With rVV10, we obtain for C6H4F4Br2Bi2 in P-1 (remark: without LO-TO splitting) a highest phonon wavenumber at q = 0 (without LO–TO splitting) of 3011 cm⁻¹.

Calculations on trigonal Al₃Y₉SO₂ in P-3m1 with DFT-LDA (remark: doubtful: it includes the strain energy of another functional's geometry) yield a formation energy of -1.34 eV/atom.

Calculations on trigonal Ni₂Sn₃ in P-3m1 with PET-OMat-S (machine-learned potential) yield a bulk elastic modulus of 79 GPa.

Calculations on triclinic SnZnGePAs in P1 with DFT (PBEsol) (remark: without LO-TO splitting) yield a highest phonon wavenumber at q = 0 (without LO–TO splitting) of 335 cm⁻¹.